Computed values

- Cs₂Rb₄O (space group I4/mmm): r2SCAN meta-GGA formation energy -0.45 eV per atom
- HfRu3B (space group Pm-3m): r2SCAN meta-GGA formation energy -0.52 eV per atom
- ScAg2Al (space group Fm-3m): r2SCAN meta-GGA formation energy -0.33 eV per atom
- Sr₄Cd₂N (space group I4₁/amd): r2SCAN meta-GGA formation energy -0.46 eV per atom